Computed values

With DD-RSH-CAM, we obtain for Se on O's site in B-Ta2O5 [C2/c] (on the 8f site with 2 Ta neighbours at a mean 1.92 Å) a (4+/0) defect level above the top of the valence band of 3.46 eV and a (4+/0) defect level below the bottom of the conduction band of 2.19 eV.
With rev-vdW-DF2, we obtain for Zr atom adsorbed on the surface of a freestanding 1T-ZrSe₂ monolayer (remark: such values missed their lab check) a (+/0) defect level above the top of the valence band of 0.14 eV, a (+/0) defect level below the bottom of the conduction band of 0.32 eV, an absolute (+1/0) transition level (vacuum level = 0) of -5.62 eV, a (0/−) defect level above the top of the valence band of 0.44 eV, a (0/−) defect level below the bottom of the conduction band of 0.01 eV and an absolute (0/-1) transition level (vacuum level = 0) of -5.32 eV.
Calculations on a zirconium substitutional on magnesium (ZrMg) in B1 MgO with r2SCAN with HSE06 band edges (remark: less sure for a partly filled d or f shell; the host's gap may be too narrow) yield a (2+/+) defect level above the top of the valence band of 4.95 eV, a (2+/+) defect level below the bottom of the conduction band of 1.59 eV, a (+/0) defect level above the top of the valence band of 5.89 eV and a (+/0) defect level below the bottom of the conduction band of 0.65 eV.
With DD-RSH-CAM, we obtain for a titanium substitutional on hafnium (TiHf) in monoclinic HfO₂ (remark: less sure for a partly filled d or f shell; this method missed its lab check) a (0/−) defect level above the top of the valence band of 4.13 eV, a (0/−) defect level below the bottom of the conduction band of 2.66 eV, a (−/2−) defect level above the top of the valence band of 6.03 eV and a (−/2−) defect level below the bottom of the conduction band of 0.76 eV.
Calculations on an adatom of O on free-standing monolayer ZrNCl (β) with HSE06 (remark: the same atoms are lower as another defect; one charge is never the lowest in HSE06 (negative U); such values missed their lab check) yield a (0/−) defect level above the top of the valence band of 2.83 eV, a (0/−) defect level below the bottom of the conduction band of 0.06 eV and an absolute (0/-1) transition level (vacuum level = 0) of -4.60 eV.
With DD-RSH-CAM, we obtain for a magnesium substitutional on yttrium (MgY) in YAl₃N₄ [Cm, #8] (chemically ordered alloy) (remark: this method missed its lab check) a (+/0) defect level above the top of the valence band of 1.07 eV, a (+/0) defect level below the bottom of the conduction band of 3.20 eV, a (0/−) defect level above the top of the valence band of 1.44 eV and a (0/−) defect level below the bottom of the conduction band of 2.83 eV.
With HISS, we obtain for an indium substitutional on silicon (InSi) in 4H-SiC (h configuration on the Si sublattice, M(q = 0) = 1 μ_B, M(q = -1) = 0 μ_B) (remark: this method missed its lab check) a (0/−) defect level above the top of the valence band of 0.57 eV and a (0/−) defect level below the bottom of the conduction band of 3.11 eV.
With HSE06, we obtain for a boron substitutional on nitrogen (BN) in wurtzite GaN [P6₃mc, #186] (remark: the host's gap may be too narrow) a (4+/0) defect level above the top of the valence band of 1.29 eV, a (4+/0) defect level below the bottom of the conduction band of 1.92 eV, a (0/−) defect level above the top of the valence band of 1.74 eV, a (0/−) defect level below the bottom of the conduction band of 1.48 eV, a (−/2−) defect level above the top of the valence band of 2.40 eV and a (−/2−) defect level below the bottom of the conduction band of 0.81 eV.
With DD-RSH-CAM, we obtain for carbon at an interstitial site (Cᵢ) in YAG (Y₃Al₅O₁₂) [Ia3̄d, #230] (remark: a lower state may be missing; the host's gap may be too wide; this method missed its lab check) a (0/−) defect level above the top of the valence band of 5.60 eV, a (0/−) defect level below the bottom of the conduction band of 2.49 eV, a (−/2−) defect level above the top of the valence band of 6.08 eV and a (−/2−) defect level below the bottom of the conduction band of 2.01 eV.
Calculations on an extra In atom in hydrogenated amorphous silicon carbide (SiC:H) with 42% H (cell average, taking the minimum-energy configuration from each cell) with DD-PBE0 on r2SCAN geometries (remark: not checked against measurements; the glass is a bond-switching model) yield a (+/0) defect level above the top of the valence band of 2.33 eV.
Calculations on a vacancy of S in free-standing monolayer 1T-SnS2 with r2SCAN+rVV10 (remark: such values missed their lab check) yield a (0/−) defect level above the top of the valence band of 2.19 eV, a (0/−) defect level below the bottom of the conduction band of -0.24 eV, an absolute (0/-1) transition level (vacuum level = 0) of -4.92 eV, a (−/2−) defect level above the top of the valence band of 2.67 eV, a (−/2−) defect level below the bottom of the conduction band of -0.72 eV and an absolute (-1/-2) transition level (vacuum level = 0) of -4.44 eV.
With HSE06, we obtain for Mo on Mg's site in MgAl2O4 spinel [Fd-3m] (remark: less sure for a partly filled d or f shell; a charge may not be stable; the host's gap may be too narrow) a (−/2−) defect level above the top of the valence band of 7.00 eV and a (−/2−) defect level below the bottom of the conduction band of 0.18 eV.
With HSE06, we obtain for interstitial O in amorphous InGaZnO4 (at a site where it rests at charge 0 as a peroxide ion, with O bonded to Ga at 1.86 Å, Ga at 2.25 Å, and O bonded to Zn at 1.92 Å) (remark: a learned potential made the glass; not checked against measurements, and a related check on crystals missed; one site in one model; includes a lasting rearrangement of the glass) a (0/2−) defect level above the top of the valence band of 1.21 eV.
With DD-r2SCAN, we obtain for the nitrogen–oxygen complex (N_Si–Oᵢ) in diamond cubic Si [Fd3̄m, #227] (lowest formation energy configuration for each q) a (+/0) defect level above the top of the valence band of 0.17 eV, a pressure coefficient of ε(+1/0) − EV of 50 meV/GPa and a pressure coefficient of EC − ε(+1/0) of -67 meV/GPa.
Calculations on the hafnium–vacancy complex (HfAl–VAl) in wurtzite AlN [P6₃mc, #186] (lowest formation energy configuration for each q) with HSE06 (remark: not checked against measurements) yield a (−/2−) defect level above the top of the valence band of 2.46 eV, a pressure coefficient of ε(-1/-2) − EV of 3 meV/GPa and a pressure coefficient of EC − ε(-1/-2) of 40 meV/GPa.
With HISS, we obtain for the silicon–vacancy complex (SiGa–VAs) in zinc-blende GaAs (total magnetic moment 0 μB for q = +2 and 1 μB for q = +1, metastable configuration at q = +2) (remark: one charge is never the lowest (negative U); the pair isn't bound at some charges; this method missed its lab check) a (2+/+) defect level above the top of the valence band of 0.98 eV and a (2+/+) defect level below the bottom of the conduction band of 0.74 eV.
With DD-RSH-CAM, we obtain for a potassium substitutional on silicon (KSi) in sinoite (Si₂ON₂) (remark: the carriers may be the host's own; a charge may not be stable; the host's gap may be too wide) a (3+/2+) defect level above the top of the valence band of 1.11 eV and a (3+/2+) defect level below the bottom of the conduction band of 7.00 eV.
With HSE06, we obtain for a lead substitutional on zirconium (PbZr) in monoclinic ZrO₂ (remark: spin-orbit coupling matters here, and is left out; the host's gap may be too narrow) a (0/2−) defect level above the top of the valence band of 3.05 eV and a (0/2−) defect level below the bottom of the conduction band of 2.22 eV.
Calculations on a cobalt substitutional on germanium (CoGe) in zinc-blende GeSi with G₀W₀@r2SCAN + r2SCAN relaxation energies (remark: less sure for a partly filled d or f shell; a charge may not be stable; not converged with the cell's size; not checked against measurements) yield a (+/0) defect level above the top of the valence band of 0.21 eV and a (−/2−) defect level above the top of the valence band of 1.05 eV.
Calculations on the boron–hydrogen complex (B_Si–Hᵢ) in beta-Si₃N₄ (total magnetic moment 0 μB for q = 0 and 1 μB for q = -1, metastable configuration at q = -1) with DD-r2SCAN (remark: it has rearranged away from the named sites; one charge is never the lowest (negative U)) yield a (0/−) defect level above the top of the valence band of 5.71 eV and a (0/−) defect level below the bottom of the conduction band of 1.25 eV.
Calculations on tantalum at an interstitial site (Taᵢ) in hexagonal InN with DD-RSH-CAM + a hydrogenic model with r2SCAN's band mass (remark: an unsure finite-size correction; a lower state may be missing; spin-orbit coupling matters here, and is left out; less sure for a partly filled d or f shell; this method missed its lab check) yield a (+/0) defect level above the top of the valence band of 0.68 eV and a (+/0) defect level below the bottom of the conduction band of 0.00 eV.
Calculations on Ga on Zr's site in HfZrO4 [P-1] (an ordered alloy) with DD-RSH-CAM (remark: this method missed its lab check) yield a (+/−) defect level above the top of the valence band of 1.88 eV and a (+/−) defect level below the bottom of the conduction band of 4.64 eV.
Calculations on Au on W's site in 2H-WS2 [P63/mmc] with DD-RSH-CAM (remark: spin-orbit coupling matters here, and is left out; less sure for a partly filled d or f shell; a charge may not be stable) yield a (+/0) defect level above the top of the valence band of 0.05 eV and a (+/0) defect level below the bottom of the conduction band of 1.57 eV.
With HSE06 on r2SCAN geometries, we obtain for an extra Cu atom in OSG (SiCOH) in which one quarter of the bridges are CH₂ (cell average, taking the minimum-energy configuration from each cell) (remark: not checked against measurements; the glass is a bond-switching model) a (+/−) defect level above the top of the valence band of 3.84 eV.